| compound | symmetry | system | method | remark | substitution energy [eV] |
|---|---|---|---|---|---|
| Pd | - | Ru substitutional (RuPd), 1/27 substitution | optB88-vdW | doubtful: it includes the strain energy of another functional's geometry | 0.7 |
| ordered Ga₀.₆Al₀.₄As₀.₈Sb₀.₂ | Cm, No. 8 | Ga-site Si (SiGa) (site 3 of 3), 1/9 substitution | PET-OMAD-S (machine-learned potential) | - | 0.8 |
| Zr₂HfN₃ | P3̄m1, No. 164 | Hf-site Ti (TiHf), 1/4 substitution | PET-OMat-S (machine-learned potential) | - | 0.3 |
| ordered MoSSe₀.₇₅Te₀.₂₅ | P3m1, No. 156 | Mo-site In (InMo) (site 1 of 4), 1/12 substitution | PBE+D3(BJ) | - | 3.6 |
| trigonal Se | P3221 | I substituting for Se, 1 in 27 | PBE+D3(BJ) | - | 0.5 |
| ordered W₀.₅Mo₀.₅Se₂ | - | Se-site P (PSe) (next to 2 Mo and 1 W) in a sheet, 1/24 substitution | PBEsol | doubtful | 1.5 |
| ordered Mg₀.₅Zn₀.₅Se | P3m1, No. 156 | Zn-site In (InZn), 1/9 substitution | r²SCAN | doubtful | 1.3 |
| V₃TiO₈ | C2/m, No. 12 | vanadium-site Bi (Bi_V) (site 2 of 2), 1/9 substitution | PBEsol | - | 4.7 |
| Al2NP | R3m | C substituting for P, 1 in 7 | PBE | - | 0.6 |
| Ga3PAs2 | P3m1 | Ge substituting for P, under +0.5% of biaxial strain in the (0001) plane ({111} on the underlying cubic axes), 1 in 4 | MACE-MPA-0 (machine-learned potential) | - | 1.0 |
| SnGe2C | R3m | Si substituting for Ge (next to 3 Ge and 1 Sn), 1 in 14 | PET-OMat-S (machine-learned potential) | - | 0.0 |
| WTiC | P3m1, No. 156 | Ti-site Hf (HfTi), 1/9 substitution | PBEsol | - | 0.3 |
| GaAlZnSe₄ | I4̄, No. 82 | Ga-site Ge (GeGa), 1/5 substitution | PBEsol | - | 1.7 |
| ordered PbS₀.₂₅Se₀.₂₅Te₀.₅ | R3m, No. 160 | S-site Cl (ClS), 1/4 substitution | PET-OMat-S (machine-learned potential) | - | -0.8 |
| ThOSe | P4/nmm | Te substituting for Se, 1 in 8 | r²SCAN | - | 1.3 |
| ordered W₀.₅Mo₀.₅Se₁.₅Te₀.₅ | P3m1, No. 156 | Mo-site Cr (CrMo), 1/4 substitution | optB88-vdW | doubtful: it includes the strain energy of another functional's geometry | 0.7 |
| ordered Mg₀.₅Zn₀.₅O | R3̄m, No. 166 | O-site N (NO), 1/14 substitution | LAK | doubtful: it includes the strain energy of another functional's geometry | 5.5 |
| ordered Sn₀.₇₅Ge₀.₂₅O₂ | Cmmm, No. 65 | Sn-site Ga (GaSn) (site 1 of 2), 1/6 substitution | r2SCAN+D3(BJ) | doubtful: it includes the strain energy of another functional's geometry | 1.8 |
| Pt | - | Cu substitutional (CuPt), 1/27 substitution | r²SCAN | - | -0.6 |
| Hf2TiMoSi4 | Pm | Sn substituting for Si (site 4 of 4), 1 in 16 | TPSS | doubtful: it includes the strain energy of another functional's geometry | 2.2 |
| ordered Hg₀.₅Zn₀.₅O | P3m1, No. 156 | O-site P (PO) (4-fold site), 1/18 substitution | WC | doubtful: it includes the strain energy of another functional's geometry | 3.1 |
| In4Se3S | P3m1 | As substituting for Se (site 1 of 3), 1 in 12 | PBE+D3(BJ) | - | 1.6 |
| Ga₅InP₆ | P3m1, No. 156 | Ga-site Ge (GeGa) (site 3 of 5), 1/15 substitution | PBEsol | - | 1.4 |
| β-Ge3N4 | P63/m | Al substituting for Ge, 1 in 12 | PET-OMat-S (machine-learned potential) | - | -1.6 |